Calculated properties

formula, case, theory, substitution energy [eV]
haydeeite (MgH6Cu3O6Cl2), "F incorporated on the O sublattice, sublattice concentration 1/18", DFT-PBEsol, -0.33